DFT results

Calculations on NiPd (space group R-3m) with r²SCAN yield a volume per atom of 13.0 Å³ per atom.